A gain peak (mostly the O-H stretch of OH bonded to Si) in the infrared difference spectrum (after less before, reacting groups only, field normal to the surface, 20 cm-1 line width) of the step O-HfCl3* + H2 → O-HfHCl2* + HCl (earlier: HfCl4 binds at O-H and loses Cl as HCl) on low-cristobalite SiO2(101) (single-silanol coverage: 4.9 nm⁻²) (simulation cell of 1.6 nm²) was studied in r2SCAN+rVV10 (remark: not checked against measurements; the product may have lower forms), where its height-matched single-line IR intensity gained per simulation cell equals 49 km/mol. Mg on Zn's site with added H (charge +1; 2.2 Å into the amorphous InGaZn4O7 from the interface; nearest its centre are O at 1.7 Å, Zn at 2.2 Å and Mg at 2.2 Å) in a stack of amorphous Al2O3 on amorphous InGaZn4O7 was studied in PBEsol on HSE06 geometries (remark: atoms' shifts narrowly missed their lab check; one small model of the interface), where its initial-state O 1s XPS shift produced by the defect at a single atomic site 2.9 Å from its center equals 0.35 eV, its initial-state Zn 2p XPS shift produced by the defect at a single atomic site 3.3 Å from its center equals 0.24 eV, its initial-state Zn 2p XPS shift produced by the defect at a single atomic site 3.4 Å from its center equals 0.67 eV, its initial-state O 1s XPS shift produced by the defect at a single atomic site 3.9 Å from its center equals -0.06 eV, its initial-state O 1s XPS shift produced by the defect at a single atomic site 4.0 Å from its center equals -0.01 eV and its initial-state O 1s XPS shift produced by the defect at a single atomic site 4.2 Å from its center equals 0.05 eV. An N atom (in C12H33HfN4, which has no bond to the surface; bonded to 2 C and Hf; one of 3 alike) of reacted Hf(NEtMe)4 (turned into C12H33HfN4 (with H from the slab, with no bond to the surface)) on (0001) surface of ruthenium with every fcc hollow occupied by one hydrogen atom (surface coverage 0.63 nm⁻²) was studied in r2SCAN ΔSCF on r2SCAN+rVV10 geometries (remark: its lab check passed, but had no case like this; other products may be lower; the hole is probably overscreened in this small cell), where its N 1s BE (vs. EF, one-point calibration to experiment) equals 398.91 eV. Within HSE06 on r2SCAN geometries, an O atom (bonded to 1 In, 1 Ga and 1 Zn; 2.56 Å from the defect) at an O vacancy holding two H (charge 0; as two H on metals; the missing O was bonded to 2 In and 1 Ga; nearest metals Ga at 1.8 Å, In at 2.1 Å, In at 2.5 Å, Ga at 3.0 Å and Zn at 3.0 Å) in In-Ga-Zn oxide (amorphous, 2:3:1 metal atomic ratio) (remark: such values missed their lab check; a learned potential made the glass) is found to have an oxygen-17 quadrupolar coupling C_Q of 5.70 MHz. Within DFT (r2SCAN), an In atom (bonded to 6 O; 3.89 Å from the defect) at an O vacancy holding one H (charge +1; as H on metal; the missing O was bonded to 2 In and 2 Ga; nearest metals Ga at 2.0 Å, In at 2.0 Å, In at 2.2 Å, Ga at 2.5 Å and Ga at 3.7 Å) in amorphous In-Ga oxide (In:Ga = 2:1) (remark: not checked against measurements; a learned potential made the glass; without the cell's charged background, about 0.2 eV higher per unit of positive charge; with the core hole its sign may differ) is found to have an initial-state ΔBE(In 1s) vs. the In mean in the defect-free film of 0.02 eV and an initial-state ΔBE(In 1s) vs. the same atom without the defect of 0.01 eV. the cleavage of the Ge–Si bond by aqueous F⁻ in the GeH2(SiH3)-SiH3 cluster model of SiGe (direct mechanism with no adduct intermediate, 4 additional explicit waters, etchant concentration 1 mol/L) was studied in ωB97M-V/SMD//B3LYP-D4 (remark: this method missed its lab check), where its electronic complexation energy (reactant complex minus separated reactants) equals -23.1 kJ mol⁻¹, its electronic energy of the first transition state relative to the separated reactants (Ge-F forms, Ge-O forms and Ge-Si breaks) equals 117.2 kJ/mol, its electronic energy of the intermediate (bond cleaved, new group on the center) relative to the separated reactants equals 103.7 kJ mol⁻¹, its electronic energy of TS2 (Ge-F bond cleavage and H transfer) relative to the separated reactants equals 121.2 kJ mol⁻¹ and its electronic energy of the post-reaction complex with respect to the separated reactants equals -1.4 kJ mol⁻¹. H2Se adsorbed on bare C54-TiSi2(001) (coverage 0.64 per nm², intact) was studied in rev-vdW-DF2 (remark: not checked against measurements; the thin slab distorts; the surface is metastable, as it has a lower form; at best metastable, as a reacted form is lower in r2SCAN+rVV10), where its adsorption energy, negative when adsorption is favourable equals -0.91 eV. Within DFT (r2SCAN), cubic HfC (Fm-3m, #225) ([111] tensile deformation with full transverse and shear relaxation) (remark: past the first instability in r2SCAN) is found to have a volumetric strain at a tensile strain of 32.5% of 22.2 %, a volumetric strain at a tensile strain of 35% of 23.6 %, a volumetric strain at a tensile strain of 37.5% of 25.0 % and a volumetric strain at a tensile strain of 40% of 26.0 %.